{"formula": "In2NiCa", "sg": "Cmcm", "xc": "r2SCAN+rVV10", "remark": "doubtful: it includes the strain energy of another functional's geometry", "formation energy [eV per atom]": -0.4}
{"formula": "Pt2Ag", "sg": "I41/amd", "xc": "HSE06", "calculated band gap [eV]": 0.0}
{"formula": "PbLi2Rb2O4", "sg": "C2/m", "case": "(010) facet, 5.1 Å film", "xc": "r2SCAN", "work function [eV]": 3.6}
{"formula": "BiZn2SbO6", "sg": "R-3", "xc": "r2SCAN", "lattice constant a [Å]": 5.324, "lattice constant c [Å]": 16.03}